formula, symmetry, method, volume per atom [Å³ per atom]
RuPN, Cm, DFT-r2SCAN, 11.6